LAK gives ordered Al0.5Ga0.5Br3 (space group No. 225) an average volume per atom of 33.0 A^3/atom.

LAK predicts that Ti3SeTe5 (space group No. 156) (under +4.5% shear between [1-100] and [11-20]) has a D(E) averaged from about 0.2 eV below to about 0.2 eV above EF of 0.393 states/eV per atom.

HSE06+D3(BJ) gives TaW3S2Se4Te2 (space group No. 156) a D(E) averaged from about 0.4 eV below to about 0.4 eV above EF of 0.234 states/eV per atom.

LDA predicts that Na2FeC5N6H4O3 (space group Pnnm) (-2% biaxial strain in the (001) plane) (remark: doubtful) has a hole effective mass mh* harmonically averaged over directions of 5.221 m_0.

r²SCAN gives CdK2Cs2AsP (space group No. 166) (R-3m chemical order, 100% hetero-pairs) an effective mass of electrons of 0.30 m_0.

r²SCAN+D3(BJ) predicts that C3H12GaN (space group R3m) (at 6 GPa) (remark: doubtful) has a hole effective mass mh* harmonically averaged over directions of 1.060 m_0.

SG4 predicts that Al7P2As3Bi2 (space group No. 160) has an average volume per atom of 24.2 A^3/atom.

HSE06 gives InGa3Al3As7 (space group R3m) (-2.25% biaxial strain in the (0001) plane, other dimensions held) an effective mass of electrons of 0.10 m_0.

PBEsol gives La5BaO8 (space group No. 82) a D(E) averaged from about 0.4 eV below to about 0.4 eV above EF of 0.494 states/eV per atom.

PBEsol gives VAg3 (space group I4/mmm) (remark: not the ground state) an orbital moment m_orb of the most strongly magnetic element of -0.031 μ_B.

PET-OMat-S (machine-learned potential) predicts that Co3RuSi8 (space group No. 65) has an average volume per atom of 13.6 A^3/atom.

PBEsol gives RuCoPt2Al6 (space group P3m1) a D(E) averaged from about 0.2 eV below to about 0.2 eV above EF of 0.571 states/eV per atom, a GH of 69.87 GPa, an E_VRH of 182.9 GPa, a C11 of 245.6 GPa, a C12 of 112.2 GPa and a C13 of 108.3 GPa.